{"formula": "AlMo₂N₅", "sg": "P1̄, No. 2", "xc": "r2SCAN meta-GGA", "cell volume per atom [Å³/atom]": 13.7}
{"formula": "Ge₂Sb₂Se₇", "sg": "Pmmn, No. 59", "xc": "r2SCAN+rVV10", "cell volume per atom [Å³/atom]": 27.8}